Simulation summary

clean (111) surface of aluminum, W atom (in Cl3W; bonded to 3 Cl, and to 6 Al of the surface) of the adsorbed product of the step WCl4* → WCl3* + Cl* (earlier: WCl5 dissociates at its bond to Cl), adsorption density 0.91 nm⁻² | r2SCAN on r2SCAN+rVV10 geometries (remark: the product may have lower forms) | ground-state Bader charge of W: -2.50 e | final-state partial charge on W from Bader analysis, including the charge of the core hole: -2.73 e | increase in the adsorbate's Bader electron population with the core hole (an overestimate of the charge transfer): 1.16
2H-aluminum nitride, Si_Al-Ca_Al, in the q = 0 charge state | r²SCAN (remark: such values missed their lab check) | N 1s XPS binding energy shift from the pristine host (initial-state approximation, one atom 1.2 Å away from the defect center): -0.15 eV | N 1s XPS binding energy shift from the pristine host (initial-state approximation, one atom 2.3 Å away from the defect center): 0.89 eV | N 1s XPS binding energy shift from the pristine host (initial-state approximation, one atom 2.4 Å away from the defect center): 0.82 eV | N 1s binding energy shift from the defect-free crystal in the initial-state approximation, for one atom 2.7 Å from the defect centre (lower value of 2 site types at this distance): -1.03 eV | initial-state chemical shift of the nitrogen 1s binding energy, referenced to the perfect lattice, for the atom with the higher value of 2 distinct kinds lying 2.7 Å from the centre of the defect: -0.73 eV | N 1s XPS binding energy shift from the pristine host (initial-state approximation, one atom 3.2 Å away from the defect center): 0.69 eV
amorphous Ga-Zn oxide (Ga:Zn = 1:1), Zn atom (bonded to 4 O at 1.90 to 2.16 Å), defect-free, quenched sample 3 | LAK on r2SCAN geometries (remark: such values missed their lab check; a learned potential made the glass) | C_Q(⁶⁷Zn): -27.2 MHz
HfZrO4 (Pc), Sc on Hf's site next to Ta on Hf's site, polar orthorhombic phase, Hf and Zr in alternate (001) planes, charge -1, spin 1/2, about C1 symmetry, nucleus: Ta with 7 O at 2.04 to 2.28 Å, part of the defect and with the most spin | r2SCAN on HSE06 geometries | ∫(ρ↑ − ρ↓) dV over the atom's Voronoi cell: 0.642 electrons